DFT results

Task: estimate the PBEsol result for the (10-10) surface of MgLaZn (P-62m) (12.7 Å film) (remark: doubtful).
Answer: electronic density of states near the Fermi level (within about 0.2 eV) 1.051 states/eV per atom

Task: estimate the r2SCAN result for PtRu2Ti3 (P4/mmm).
Answer: E_form -0.83 eV atom⁻¹

Task: estimate the HSE06 result for a (001) film of ZrS2 (about 13 Å thick, with Te for the outermost S) (remark: doubtful: the k-points may have missed a band edge, or a crossing of bands).
Answer: electron affinity (EA) 4.98 eV

Q: What does PBEsol give for mercury incorporated on the zinc sublattice (Hg_Zn) in ZnMg5O6 (P-3m1) (1 in 4)?
A: The substitutional energy is 3.53 eV.

Task: estimate the HISS result for a (001)-oriented surface of Ga4Ca3Si2 (C2/m) (16.5 Å film).
Answer: E_vac − E_F 3.83 eV

Task: estimate the r2SCAN result for ordered Hf0.25Ti0.75Zr2N (C2/m).
Answer: E_form -1.06 eV atom⁻¹

Task: estimate the GW (G₀W₀@r²SCAN) result for potassium incorporated on the cesium sublattice (K_Cs) in CoCs2S2F (P-3m1) (1 in 8).
Answer: calculated widest gap in the density of states around E_F 1.770 eV and calculated energy of the lowest unoccupied state relative to the highest occupied state 1.770 eV

Task: estimate the HSE06 result for the (11-20) surface of KTlI2 (R-3m) (12.3 Å film).
Answer: electron affinity (EA) 2.13 eV

Task: estimate the LDA result for PtPd5Yb2 (I4/mmm).
Answer: electronic density of states near the Fermi level (within about 0.4 eV) 0.788 states/eV per atom and energy relative to the composition-weighted average of YbPt3 and YbPd3 in their Pm-3m forms -3.409 meV atom⁻¹

Task: estimate the HSE06+D3 result for a freestanding sheet of Bi2S2Te (R3m) (1 layer).
Answer: calculated minimum vertical band gap 1.790 eV

Q: What does HISS+SOC give for a (100)-oriented surface of PtCa2O4 (Pbam) (8.6 Å film)?
A: The calculated minimum vertical band gap is 2.113 eV.

Q: What does r2SCAN give for AlNb2Sb3 (P-4m2)?
A: The unit-cell edge length a is 3.834 angstrom and the c is 8.363 angstrom.